Computed values

Formula	Symmetry	System	Method	Debye temperature from elastic constants [K]
Au1 Cl2 H1 Rb4	P2/m	-	DFT (PBEsol)	141.1
B1 In2 P1 Sb2	I4̄m2	-	DFT (PBEsol)	256.3
As1 Cu1 Ge1 Te1	R3m	-	DFT (PBEsol)	209.3
Ba2 Cu3 O5	Cmmm	-	DFT (PBEsol)	375.0
Mo2 N3 Ti2	C2/m	-	DFT (PBEsol)	634.5
Ag2 Ge1 Si1 Sr2	P4mm	-	DFT (PBEsol)	247.5
AlInN2	P-4m2	-	PET-OMAD-S (machine-learned potential)	504.7
Si2 Sn1	I4̄m2	-	DFT (PBEsol)	376.0
Li4 Ra1 Sb2	R3̄m	-	DFT (PBEsol)	247.8
Li2 S4 Sc1 Y1	P2/m	-	PET-OMat-S (machine-learned potential)	396.4
arsenopyrite iron arsenic sulfide	-	under 4.5 GPa	r2SCAN meta-GGA	630.8
Al2 Hf1	Cmmm	-	HSE06 hybrid DFT	433.4
Al1 Pd1 Rh1 Zn1	P4mm	-	HSE06 hybrid DFT	391.7
tetragonal germanium phosphide	-	-	DFT (PBEsol)	446.7
Mg1 Pb4 S2 Se1 Te2	C2/m	-	PET-OMAD-S (machine-learned potential)	193.9
TiAl	Pnma	-	PET-OMAD-S (machine-learned potential)	547.3
Ag1 Br6 Li1 Sn2	R3	-	DFT (PBEsol)	102.0
C1 Cs4 N4 Si1	C2/m	-	DFT (PBEsol)	152.3
Hf1 In1 Ir2	P4/mmm	-	DFT (PBEsol)	300.8
Nb1 Si1 W1	Pnma	-	HSE06 hybrid DFT	433.0
Y3BiO2S4	Cm	-	SevenNet-0 (machine-learned potential)	277.8
fergusonite yttrium niobate	C2/c	-	PET-OMAD-S (machine-learned potential)	492.2
Ag1 Al1 Au3	Cm	-	PET-OMAD-S (machine-learned potential)	156.8
Mo1 Nb5	Cmmm	-	SevenNet-0 (machine-learned potential)	167.4